Task: estimate the r2SCAN+rVV10//rev-vdW-DF2 result for Al(MeCp) adsorbed on Al-terminated D023-ZrAl3(110) (remark: the same calculation in rev-vdW-DF2 missed its lab check on binding energies).
Answer: free energy of adsorption with harmonic vibrational contributions at 200 °C and 10 Pa -0.91 eV, free energy of adsorption with harmonic vibrational contributions at 300 °C and 10 Pa -0.65 eV and free energy of adsorption with harmonic vibrational contributions at 400 °C and 10 Pa -0.39 eV

Q: What does rev-vdW-DF2 give for the dissociation step O2(a) → 2 O(a) over Ir(111) with a Cp ligand density of 1.9 nm⁻² (1.61 nm² cell) (remark: this method missed its lab check on clean surfaces' barriers; an adsorbed state may be short-lived; the layer has a lower arrangement that the search missed)?
A: The activation barrier relative to the adsorbed reactant is 0.06 eV.

Q: What does TASK on r2SCAN geometries give for Hg-doped InAs (F-43m, 6.25% of In sites substituted, 1.1×10²¹ cm⁻³) (periodic array of neutral dopants, at the undoped r2SCAN+rVV10 lattice, no spin-orbit coupling) (remark: not checked against measurements)?
A: The host-core-aligned shift of the valence band maximum (VBM) with doping is 0.181 eV, the Bloch spectral weight of the VB edge is 94 %, the proportion of the VBM wavefunction residing on Hg is 5.3 %, the dopant-induced CB edge shift (host-core reference) is 0.048 eV, the fraction of spectral weight preserved at the conduction band edge is 100 % and the atom-projected weight of Hg at the conduction band edge EC is 3.5 %.

Q: What does r2SCAN ΔSCF on r2SCAN+rVV10 geometries give for an O atom (in C2H5O; bonded to C, and to 2 Y of the surface) of reacted EtOH (split into C2H5O (on Y) and H (on O)) on pristine bixbyite-type Y2O3(111) (coverage 0.52 per nm²) (remark: its lab check passed, but had no case like this; other products may be lower)?
A: The binding energy Eb of the oxygen 1s level with respect to the vacuum level of the surface without adsorbates (calibrated to one measured line) is 535.45 eV, the O 1s relative binding energy (substrate line set to zero) is 1.65 eV, the ΔBE_initial(O 1s) vs. substrate peak is 0.72 eV and the O 1s XPS shift due to final-state effects, measured from the substrate's own peak is 0.93 eV.

Task: estimate the PBE0-D3(BJ) on r2SCAN+rVV10 geometries result for the reaction Si-O + H2S → Si-SH + H-O of one molecule with one Si-O bond in Si2N2O (amorphous) (at one 1.64 Å bond picked as typical, with the attacked Si bonded to 1 O and 3 N, and the leaving O to 2 Si at an angle of 133° to the bond) (remark: barely checked against measurements; a learned potential made the glass; other bonds change too; probably about 0.2 eV too low, to judge by coupled cluster on molecules; includes the molecule's move from another atom, where it may react more easily; the attacked bond doesn't fully break).
Answer: activation energy relative to the molecule's lowest-energy state next to the bond 2.14 eV

Task: estimate the r2SCAN meta-GGA result for cleavage on the (111) plane of CdS (space group F-43m) (cut between atomic planes 2.54 Å apart, with Cd outermost on one side and S on the other).
Answer: normal traction Tn at rigid opening δ = 0.15 Å 6.88 GPa, normal traction Tn at rigid opening δ = 0.3 Å 10.5 GPa, normal traction Tn at rigid opening δ = 0.45 Å 12.1 GPa, normal traction Tn at rigid opening δ = 0.6 Å 12.6 GPa, normal traction Tn at rigid opening δ = 0.8 Å 12.2 GPa and normal traction Tn at rigid opening δ = 1.05 Å 10.8 GPa

Task: estimate the HSE06 hybrid DFT result for a Li_Al-Mg_Al pair in wurtzite aluminum nitride (charge -1, spin 1, about Cs symmetry, nucleus: Mg with 4 N at 2.01 to 2.05 Å, part of the defect, 2.02 Å from the atom with the most spin).
Answer: magnesium-25 quadrupole coupling constant eQV_zz/h 5.57 MHz, η 0.71, net unpaired spin inside the atomic Voronoi polyhedron 0.003 electrons, PAW-sphere s spin population of the atom -0.001 electrons and d-projected spin magnetization within the atom's PAW sphere 0.002 electrons

Task: estimate the DD-PBE0 on r2SCAN geometries result for an extra Co atom in amorphous Al2SiO5 (charge 0, mean over cells) (remark: not checked against measurements; a learned potential made the glass; an electronic state is unsure).
Answer: Em for migration 10 Å away from the lowest-energy site 1.43 eV

Q: What does PBEsol on r2SCAN+rVV10 geometries give for K_Sr–V_O co-doped perovskite SrZrO3 (2 K_Sr and 1 V_O in 8 formula units) (lowest arrangement found, stress-free, space group Pm, pseudocubic axes a ≤ b ≤ c) (remark: this method missed its lab check)?
A: The ion-clamped dielectric constant in the a direction is 4.54, the electronic dielectric constant ε∞ along b is 4.59 and the c-axis electronic dielectric constant is 4.49.

Task: estimate the r2SCAN+rVV10 result for a cluster of 3 rhenium atoms on the bare (001) face of C54 TiSi2 (lowest form found, unreacted with the surface) (remark: this method missed its lab check; rests on an intact structure that is metastable against reacting with the surface; the flat form may be barely stable, or a saddle; the thin slab distorts; the surface is metastable, as it has a lower form).
Answer: average adatom–adatom binding energy per atom of the cluster, isolated-adatom reference (positive = attractive) 0.48 eV, binding energy of one atom to the rest of the adsorbed cluster, relative to an isolated adatom (positive if bound) 0.72 eV, per-atom energy with the bulk metal as zero 1.87 eV and mean adsorption energy per atom relative to free atoms (positive = exothermic) 6.09 eV

Task: estimate the optB88-vdW//rev-vdW-DF2 result for Al(CH3)3 on acac-precovered Mo(321) (1.8 acac/nm²) (1.67 nm² cell, acac: acetylacetonate) (remark: the same calculation in rev-vdW-DF2 missed its lab check on clean surfaces; an adsorbed state may be short-lived; it may split as it lands; the layer has a lower arrangement that the search missed).
Answer: adsorption energy (negative values indicate binding) -2.12 eV

Q: What does rev-vdW-DF2 give for the band of the O-H stretch of weakly hydrogen-bonded OH bonded to Ga (one mode per cell) at the reacting site before the step O-GaMe2* + H2O → O-GaMe(OH)* + CH4 (earlier: GaMe3 binds at O-H and loses Me as CH4) on amorphous InGaZnO4 with 6.9 OH per nm² (1.2 nm² cell) (remark: one small patch, and a learned potential made the glass)?
A: The mean length of the bonds involved in the stretch is 0.974 angstrom.